Computed values

Compound & Space group & System & Theory & Result \\
\hline
InGeTe3 & P-31m & - & BEEF-vdW & cell volume per atom 34.8 A^3/atom \\
B2NP & Pmn21 & at 6 GPa & r2SCAN meta-GGA & cell volume per atom 8.4 A^3/atom \\
Ca2Co2BSi & Immm & biaxially strained by -1% in the (100) plane & HSE06 hybrid DFT & N(E) within ~0.2 eV of E_F 0.321 states/eV per atom; elastic strain energy 1.857 meV atom⁻¹; ⟨σ_∥⟩ (tension positive) -1.700 GPa \\
BiGaO3 & Cm & - & revM06 & calculated bandgap 5.20 eV \\